## tantalum nickel silicide (TaNiSi) (space group #216), at 5 GPa
DFT (PBEsol) results
resistivity at 300 K: 58.6 μΩ cm

## hafnium gallium carbide (Hf2GaC) (space group #194)
DFT (r2SCAN) results
resistivity at 300 K: 19.0 μΩ cm

## intermetallic MgCdCu2 (space group #139), on the lattice of MgAgCu2
DFT (PBEsol) results
resistivity at 300 K: 4.8 μΩ cm

## intermetallic MoAgNi2 (space group #119)
DFT (PBEsol) results
resistivity at 300 K: 29.0 μΩ cm